Calculated properties

dissociation of adsorbed Ni(CO)4 into adsorbed Ni(CO)3 and CO on Ni/Si-terminated NiSi(010) (lattice parameters b < a < c)
functional: RPBE//rev-vdW-DF2
remark: it probably has a faster way to split
forward activation barrier from the adsorbed reactant: 0.18 eV
apparent activation energy relative to the gas-phase reactant: 0.19 eV

AlH_ads → Al_ads + H_ads on the (0001) surface of ruthenium
functional: r2SCAN+rVV10//rev-vdW-DF2
remark: the same calculation in rev-vdW-DF2 missed its lab check
forward activation barrier from the adsorbed reactant: 0.04 eV

reaction Si(CH3)2(N(C(CH3)(NCH(CH3)2))(CH(CH3)2))* → iPr-amd* + Si(CH3)2* on Cu(111), iPr-amd: N,N'-diisopropylacetamidinate
functional: optB88-vdW//rev-vdW-DF2
remark: the same calculation in rev-vdW-DF2 missed its lab check
forward activation barrier from the adsorbed reactant: 0.71 eV

elementary step Mo(cyclo[CCHCHCHCH])(ads) → Mo(ads) + cyclo[CCHCHCHCH](ads) on the Mo(111) surface
functional: rev-vdW-DF2
remark: this method missed its lab check; the saddle has no imaginary mode on a rigid slab
forward activation barrier from the adsorbed reactant: 0.76 eV